First-principles data

| Formula | System | Theory | Remark | Result |
|---|---|---|---|---|
| La,Nb-codoped polar orthorhombic ZrO2 (Pca2₁) with 6.25% La and 6.25% Nb on the cation sites | (001) film at +2% biaxial strain, one quasi-random Zr28La2Nb2O64 cell, lowest unconstrained path found for polarization reversal in 32 formula units | HSE06 on r²SCAN+rVV10 geometries | - | theoretical band gap (at the transition state) 4.91 eV |
| Ba-doped antipolar orthorhombic Pbca Hf0.5Zr0.5O2 with 3.12% Ba on the cation sites and 1.56% charge-compensating O vacancies on the O sites | clamped to the polar phase's (001) plane at +1% biaxial strain, in its own lowest orientation, one quasi-random Zr16Hf15BaO63 cell | DFT (r2SCAN) | not checked against measurements | theoretical band gap (counting any defect levels) 4.40 eV |
| layered hexagonal AlN co-doped with 16.7 cat% Mg and 16.7 cat% Si, held flat | clamped to the wurtzite phase's (0001) plane at +3% biaxial strain, one quasi-random Al32Mg8Si8N48 cell | HSE06 on r²SCAN+rVV10 geometries | this method missed its lab check | theoretical band gap (counting any defect levels) 4.22 eV |
| 3-layer stack of α-In2Se3-type In2S3 (fourfold side down) in AbBcA BcCaB CaAbC stacking | sites lettered from the bottom, anions in capitals | rev-vdW-DF2 | not checked against measurements; rough, as the gap is nearly or fully closed; a negative gap means that bands overlap | theoretical band gap -0.05 eV |
| non-polar orthorhombic (Pbcn) HfO2 with Sr on 6.25% of the cation sites and compensating vacancies on 3.12% of the O sites, with the dopants filling adjacent cation planes in turn, normal to the polar phase's c axis | stress-free, Hf30Sr2O62 cell | DFT (r2SCAN) | not checked against measurements | theoretical band gap (counting any defect levels) 4.17 eV |
| B1-phase ZnO with Na occupying 25% and In occupying 25% of cation sites | stress-free, one quasi-random Zn24Na12In12O48 cell | DFT (PBEsol) | the same calculation in HSE06 missed its lab check | theoretical band gap (counting any defect levels) 1.06 eV |
| polar orthorhombic (Pca21) Hf0.5Zr0.5O2 with La on 6.25% of the cation sites and Ta on 6.25% of the cation sites | (001) film at +2% biaxial strain, one quasi-random Hf14Zr14La2Ta2O64 cell, uniform polarization reversal with oxygen crossing the cation planes, through Pbcm | HSE06 on r²SCAN+rVV10 geometries | - | theoretical band gap (at the transition state) 4.97 eV |
| h-BN-like ZnO with 41.7% Ca substitution on the cation sublattice, layers constrained to be planar | stress-free, one quasi-random Zn28Ca20O48 cell | HSE06 on r²SCAN+rVV10 geometries | this method missed its lab check | theoretical band gap (counting any defect levels) 3.31 eV |